formula & case & functional & remark & activation energy of the vacancy hop relative to Mo's own (barrier difference less binding) [eV] \\
\hline
Si on Mo's site in amorphous Mo2C & mean over sites & r²SCAN & not checked against measurements; a learned potential made the glass; some hops differ from the host atom's; only 2 sites gave a value; sites were chosen for an easy hop of the host's atom & -0.57 \\